DFT results

## zincblende AlN with 12.5% Si and 4.17% charge-compensating vacancies on the cation sublattice, σ = 0, single SQS configuration, Al40Si6N48
r2SCAN+rVV10 results
remark: not checked against measurements
energy relative to the wurtzite-type (B4) structure: 50.2 meV per formula unit

## layered hexagonal (held flat) AlN with Zn on 25% of the cation sites and Zr on 25% of the cation sites, stress-free, one quasi-random Al24Zn12Zr12N48 cell
r2SCAN results
remark: not checked against measurements
energy relative to the wurtzite-type (B4) structure: 132.1 meV per formula unit

## Sc-doped layered hexagonal GaN (50% of cation sites, layers held flat), σ = 0, single SQS configuration, Ga24Sc24N48
HSE06 on r2SCAN+rVV10 geometries results
remark: not checked against measurements
energy relative to the wurtzite-type (B4) structure: 87.9 meV per formula unit

## (Ca, Ti) co-doped layered hexagonal AlN with 8.33% Ca and 8.33% Ti on the cation sites, layers held flat, σ = 0, single SQS configuration, Al40Ca4Ti4N48
PBEsol results
remark: not checked against measurements
energy relative to the wurtzite-type (B4) structure: 139.0 meV per formula unit

## Sc-doped layered hexagonal GaN (8.33% of cation sites, layers held flat), σ = 0, single SQS configuration, Ga44Sc4N48
r2SCAN results
remark: not checked against measurements
energy relative to the wurtzite-type (B4) structure: 418.1 meV per formula unit

## rock salt AlN with Mg on 25% of the cation sites and Hf on 25% of the cation sites, stress-free, one quasi-random Al24Mg12Hf12N48 cell
r2SCAN+rVV10 results
remark: this method missed its lab check
energy relative to the wurtzite-type (B4) structure: 12.1 meV per formula unit

## zinc blende Al0.83Sc0.17N with Lu on 12.5% of the cation sites, stress-free, one quasi-random Al34Sc8Lu6N48 cell
PBEsol results
remark: not checked against measurements
energy relative to the wurtzite-type (B4) structure: 95.6 meV per formula unit

## cubic zinc-blende AlN with 27.1% of the cations substituted by Sc, σ = 0, single SQS configuration, Al35Sc13N48
PBEsol results
remark: not checked against measurements
energy relative to the wurtzite-type (B4) structure: 92.8 meV per formula unit

## cubic rocksalt (B1) ZnO with 41.7% magnesium substitution on the cation sublattice, σ = 0, single SQS configuration, Zn28Mg20O48
PBEsol results
remark: the same calculation in r2SCAN+rVV10 missed its lab check
energy relative to the wurtzite-type (B4) structure: 34.4 meV per formula unit

## cubic zinc-blende AlN with 16.7% of the cations substituted by La, σ = 0, single SQS configuration, Al40La8N48
r2SCAN+rVV10 results
remark: not checked against measurements
energy relative to the wurtzite-type (B4) structure: -53.9 meV per formula unit

## zinc blende Al0.67Sc0.33N with Mg on 8.33% of the cation sites and Ti on 8.33% of the cation sites, stress-free, one quasi-random Al24Sc16Ti4Mg4N48 cell
r2SCAN results
remark: not checked against measurements
energy relative to the wurtzite-type (B4) structure: 118.6 meV per formula unit

## rock salt-type GaN:Zn,Hf (8.33% Zn, 8.33% Hf, relative to all cations), σ = 0, single SQS configuration, Ga40Zn4Hf4N48
r2SCAN+rVV10 results
remark: this method missed its lab check
energy relative to the wurtzite-type (B4) structure: 689.6 meV per formula unit

## rock salt AlN with compensating vacancies on 2.08% of the cation sites and compensating vacancies on 2.08% of the N sites, Al47N47 supercell, zero stress
r2SCAN+rVV10 results
remark: this method missed its lab check
energy relative to the wurtzite-type (B4) structure: 242.1 meV per formula unit

## zb-GaN supercell whose cation sublattice is 4.17% zinc and whose anion sublattice is 4.17% oxygen, σ = 0, single SQS configuration, Ga46Zn2N46O2
r2SCAN results
remark: not checked against measurements
energy relative to the wurtzite-type (B4) structure: 13.6 meV per formula unit

## zinc blende GaN with Er on 50% of the cation sites, stress-free, one quasi-random Ga24Er24N48 cell
PBEsol results
remark: not checked against measurements
energy relative to the wurtzite-type (B4) structure: 113.1 meV per formula unit

## cubic rocksalt (B1) Ga0.75Sc0.25N with 16.7% aluminum substitution on the cation sublattice, σ = 0, single SQS configuration, Ga28Sc12Al8N48
r2SCAN results
remark: the same calculation in r2SCAN+rVV10 missed its lab check
energy relative to the wurtzite-type (B4) structure: 465.5 meV per formula unit